Calculated properties

Formula & Space group & Method & Result \\
\hline
Cs$_{2}$NaMnO$_{4}$ & P2$_{1}$/m & r2SCAN+U & mean atoms-in-molecules (AIM) charge on Cs 0.85 e; mean atoms-in-molecules (AIM) charge on Na 0.88 e; mean atoms-in-molecules (AIM) charge on Mn 1.93 e; mean atoms-in-molecules (AIM) charge on O -1.13 e \\
TlHfH2Cl8 & C2/m & r2SCAN+rVV10 & mean atoms-in-molecules (AIM) charge on Tl 1.05 e; mean atoms-in-molecules (AIM) charge on Hf 2.48 e; mean atoms-in-molecules (AIM) charge on H 0.39 e; mean atoms-in-molecules (AIM) charge on Cl -0.54 e \\
NiRh$_{4}$Zn$_{2}$Ge & P4/mmm & DFT (r2SCAN) & mean atoms-in-molecules (AIM) charge on Ni 0.30 e; mean atoms-in-molecules (AIM) charge on Rh -0.45 e; mean atoms-in-molecules (AIM) charge on Zn 0.50 e; mean atoms-in-molecules (AIM) charge on Ge 0.48 e \\
Ho$_{2}$Cu$_{2}$O$_{5}$ & Pna2$_{1}$ & r2SCAN+U & mean atoms-in-molecules (AIM) charge on Ho 2.20 e; mean atoms-in-molecules (AIM) charge on Cu 1.12 e; mean atoms-in-molecules (AIM) charge on O -1.33 e \\